## bare ruthenium(0001), tetrakis(dimethylamido)hafnium adsorbed on a full inhibitor layer of aniline (bound by aniline → C6H6N* + ½ H2; 1.9 per nm²), 1.57 nm² cell
transition-state theory on r2SCAN+rVV10 results
remark: not checked against measurements; with estimated vibrations
activation energy for molecular desorption from the Arrhenius equation at 250 °C: 1.23 eV
log₁₀ of the Arrhenius prefactor for desorption of the intact molecule, in s⁻¹, at 250 °C: 23.6
base-10 logarithm of the rate constant for desorption of the intact molecule in s⁻¹ at 150 °C: 8.9
base-10 logarithm of the rate constant for desorption of the intact molecule in s⁻¹ at 250 °C: 11.7

## amorphous Si3N4 with 4.3 NH2 and 4.3 NH per nm², bis(cyclopentadienyl)ruthenium adsorbed on a full inhibitor layer of acetylacetone (enol) (bound by Hacac + NH2* → C5H7O2* + NH3; 3.4 per nm²), 1.16 nm² cell
transition-state theory on HSE06-D3(BJ)//r2SCAN+rVV10 results
remark: not checked against measurements; one patch of a glass that a learned potential made; the slab has a lower form; with estimated vibrations
activation energy for molecular desorption from the Arrhenius equation at 250 °C: 0.51 eV
base-10 logarithm of the rate constant for desorption of the intact molecule in s⁻¹ at 150 °C: 10.2
base-10 logarithm of the rate constant for desorption of the intact molecule in s⁻¹ at 250 °C: 11.4
base-10 logarithm of the rate constant for desorption of the intact molecule in s⁻¹ at 350 °C: 12.2

## clean TiN (100) facet, bis(cyclopentadienyl)dihydridomolybdenum adsorbed on a full inhibitor layer of acetic acid (bound by AcOH → C2H3O2* + ½ H2; 5.6 per nm²), less one molecule per cell,, 1.78 nm² cell
transition-state theory on optB88-vdW//r2SCAN+rVV10 results
remark: not checked against measurements; with estimated vibrations
activation energy for molecular desorption from the Arrhenius equation at 250 °C: 1.20 eV
base-10 logarithm of the rate constant for desorption of the intact molecule in s⁻¹ at 150 °C: 2.7
base-10 logarithm of the rate constant for desorption of the intact molecule in s⁻¹ at 250 °C: 5.5
base-10 logarithm of the rate constant for desorption of the intact molecule in s⁻¹ at 350 °C: 7.3

## bare platinum(111), H2O adsorbed on a full inhibitor layer of (dimethylamino)trimethylsilane (bound by SiMe3(NMe2) → SiC5H14N* + ½ H2; 1.8 per nm²), 1.67 nm² cell
transition-state theory on rev-vdW-DF2//r2SCAN+rVV10 results
remark: r2SCAN+rVV10 missed its lab check on layers' densities and losses
activation energy for molecular desorption from the Arrhenius equation at 250 °C: 0.21 eV
base-10 logarithm of the rate constant for desorption of the intact molecule in s⁻¹ at 150 °C: 12.4
base-10 logarithm of the rate constant for desorption of the intact molecule in s⁻¹ at 250 °C: 12.9

## bare tungsten(110), MoF6 adsorbed on a full inhibitor layer of 3-hexyne (bound by hexyne → C6H9* + ½ H2; 3.4 per nm²), 1.48 nm² cell
transition-state theory on optB88-vdW//r2SCAN+rVV10 results
remark: not checked against measurements; each molecule is taken to wait as the bound ion; the adsorbed precursor is ionized, so this holds only at about one per cell; with estimated vibrations
activation energy for molecular desorption from the Arrhenius equation at 400 °C: 1.15 eV
base-10 logarithm of the rate constant for desorption of the intact molecule in s⁻¹ at 250 °C: 4.2
base-10 logarithm of the rate constant for desorption of the intact molecule in s⁻¹ at 400 °C: 6.7
base-10 logarithm of the rate constant for desorption of the intact molecule in s⁻¹ at 550 °C: 8.2

## amorphous SiO<sub>2</sub> film surface with an areal OH density of 4.1/nm², MoO2Cl2 adsorbed on a full inhibitor layer of 1,3-dimethylimidazol-2-ylidene (bound by IMe + H* → C5H9N2*; 0.7 per nm²), 1.45 nm² cell
transition-state theory on HSE06-D3(BJ)//r2SCAN+rVV10 results
remark: not checked against measurements; one patch of a glass that a learned potential made; the slab has a lower form; with estimated vibrations
activation energy for molecular desorption from the Arrhenius equation at 400 °C: 1.55 eV
base-10 logarithm of the rate constant for desorption of the intact molecule in s⁻¹ at 250 °C: 2.6
base-10 logarithm of the rate constant for desorption of the intact molecule in s⁻¹ at 400 °C: 5.9
base-10 logarithm of the rate constant for desorption of the intact molecule in s⁻¹ at 550 °C: 8.0

## amorphous HfO2 with 6.7 OH per nm², CF3COOH adsorbed, 1.19 nm² cell
transition-state theory on optB88-vdW//r2SCAN+rVV10 results
remark: not checked against measurements; one patch of a glass that a learned potential made
activation energy for molecular desorption from the Arrhenius equation at 250 °C: 1.12 eV
base-10 logarithm of the rate constant for desorption of the intact molecule in s⁻¹ at 150 °C: 4.8
base-10 logarithm of the rate constant for desorption of the intact molecule in s⁻¹ at 250 °C: 7.4
base-10 logarithm of the rate constant for desorption of the intact molecule in s⁻¹ at 350 °C: 9.1
base-10 logarithm of the rate constant for desorption of the intact molecule in s⁻¹ at 450 °C: 10.3

## bare molybdenum(110), tetrakis(dimethylamido)molybdenum adsorbed, 1.12 nm² cell
transition-state theory on rev-vdW-DF2//r2SCAN+rVV10 results
remark: this method missed its lab check on desorption; the adsorbed molecule has a nearly broken bond
activation energy for molecular desorption from the Arrhenius equation at 250 °C: 3.86 eV
base-10 logarithm of the rate constant for desorption of the intact molecule in s⁻¹ at 150 °C: -23.8
base-10 logarithm of the rate constant for desorption of the intact molecule in s⁻¹ at 250 °C: -15.0
base-10 logarithm of the rate constant for desorption of the intact molecule in s⁻¹ at 350 °C: -9.1
base-10 logarithm of the rate constant for desorption of the intact molecule in s⁻¹ at 450 °C: -4.8